First-principles data

## InGaZnO<sub>4</sub> with an amorphous structure, O atom (bonded to 1 In, 1 Ga and 1 Zn; 3.90 Å from the defect) at interstitial H (charge +1; as a hydroxyl; nearest metals Zn at 2.2 Å, Ga at 2.3 Å, In at 2.4 Å, In at 2.6 Å and Zn at 2.7 Å)
r²SCAN results
remark: such values missed their lab check; a learned potential made the glass
quadrupole coupling C_Q of ¹⁷O: 3.54 MHz
field-gradient asymmetry η: 0.69